First-principles data

Co4CuNiAl2 [No. 65] was studied in GGA-PBEsol, where its density of states within about 0.2 eV of the Fermi level equals 1.331 states/eV per atom, its spin polarisation near the Fermi level equals -67.18 % and its largest spin moment on one atom equals 1.083 μB.